Crystal & Space group & Case & Functional & Magnetic moment per atom [μB/atom] \\
\hline
cubic FeW₃ & Fm3̄m & (110) surface, 4.4 Å film & rVV10 & 0.3 \\